Computed values

r2SCAN meta-GGA predicts that a sheet of WSeTe has a calculated smallest direct gap of 1.663 eV.

SevenNet-l3i5 (machine-learned potential) gives ScAl3O6 [Cm] a bulk modulus of 166 GPa.

DFT (PBE) gives Ni4CeSi [Cmmm, no. 65] (-0.75% (001) biaxial strain) (remark: doubtful) a density of states within about 0.2 eV of the Fermi level of 0.989 states/eV per atom.

PBE+D3(BJ) gives Hg2Ga2SSe3 [P3m1] a formation energy of -0.17 eV/atom.